Compound & Symmetry & Case & Theory & Result \\
\hline
ordered GeS$_{0.5}$Se$_{1.5}$ & Cm, monoclinic & tellurium dopant on a selenium site (site 3 of 3), 8.33% Te & r2SCAN+D3(BJ) & a-axis length 11.05 Å; unit-cell edge length b 6.088 Å; c lattice constant 6.211 Å; ⟨d$_{NN}$⟩ (dopant site, 2-fold coordination) 2.570 Å; change in average atomic volume 1.756 % \\
Au$_5$CuBi & P4/mmm, tetragonal & silver dopant on a bismuth site, 1 in 4 & DFT (r2SCAN) & a-axis length 3.958 Å; c lattice constant 8.578 Å; ⟨d$_{NN}$⟩ (dopant site, 8-fold coordination) 2.918 Å; change in average atomic volume -1.877 % \\